Computed values

PBEsol gives Sn2AsI (space group R-3m) an elastic tensor component C33 of 58.29 GPa, an elastic tensor component C44 of 30.71 GPa, a ν_H of 0.287, a longitudinal wave speed c_L in a polycrystal of 3.393 km/s, a transverse elastic wave velocity in the polycrystal of 1.856 km/s and a Debye temperature from elastic wave velocities of 196.0 K.

r2SCAN predicts that Mg₃Zn₄S₅Se₂ (space group R3m) has a lattice parameter along the a axis of 3.937 Å, a length of lattice vector c of 68.17 Å, a crystallographic density D_x of 3.554 g cm⁻³ and a mean distance to the closest neighbouring atom of 2.389 Å.

LDA predicts that BaCa2Bi2 (space group P-3m1) has a V/N of 38 Å^3/atom.

HSE12s predicts that FePt2 (space group Immm) (remark: doubtful: it relaxed to a cell whose proportions differ from the given one's by over 8%) has a theoretical band gap E_g of 0.0 eV.

HISS+SOC gives BaGa2Ge2 (space group I4/mmm) a V/N of 23 Å^3/atom.

PBEsol gives stannite CuZn2GaSe4 (space group I-42m) a theoretical lowest direct band-gap energy E_dir of 0.556 eV.

r2SCAN gives CoPt₂Ni (space group P4/mmm) (remark: without LO-TO splitting) a highest Γ-point phonon frequency of 238 cm^-1.

HISS gives CeSnO₄ (space group P4/mmm) (1/1 superlattice) a theoretical band gap E_g of 2.8 eV.

PBEsol+SOC predicts that CdMnS₂ (space group Pmm2) (remark: not the ground state) has a highest spin moment of any atom of 4.344 μB and a maximum on-site orbital magnetic moment (absolute value) of 0.003 μB.

PBEsol predicts that Pd5Hf (space group Cmmm) (on the lattice of Pd5Zn) has a lowest optical-branch frequency at the BZ center (negative for an imaginary mode) of 127.7 cm^-1.

OFR2 predicts that Hf₂TaTiN₂ (space group Amm2) has a V/N of 14 Å^3/atom.

WC gives InGa2Zn (space group P4/mmm) a density of electronic states g(E) within roughly 0.2 eV on either side of the Fermi level of 0.398 states/eV per atom.

r2SCAN predicts that δ-Al3Ni2 (space group P-3m1) (-1% uniaxial strain along [11-20]) has a lattice parameter along the a axis of 4.006 Å, a length of lattice vector c of 4.870 Å, a crystallographic density D_x of 4.899 g cm⁻³, a mean distance to the closest neighbouring atom of 2.414 Å, a shortest bond length from Ni to its first coordination sphere of 2.406 Å and a longest Ni–neighbour distance in the first coordination sphere of 2.726 Å. Measurements on unstrained Al3Ni2 (D5_13, P-3m1) find a = 4.036, c = 4.897 Å. Measurements on unstrained Al3Ni2 (P-3m1) find a density of 4.787 g/cm³ (X-ray).

PET-MAD-S 1.6 (machine-learned potential) predicts that HfWGa (space group Imma) has a bulk modulus K of 150 GPa.

HSE06 gives Mg2Zn2S3Te (space group P3m1) (at 4 GPa) a lattice parameter along the a axis of 3.953 Å, a length of lattice vector c of 13.11 Å, a crystallographic density D_x of 3.773 g cm⁻³, a mean distance to the closest neighbouring atom of 2.395 Å, a shortest bond length from S to its first coordination sphere of 2.310 Å and a longest S–neighbour distance in the first coordination sphere of 2.409 Å.

HSE06 gives La3Ga2 (space group I4/mmm) a theoretical band gap E_g of 0.0 eV.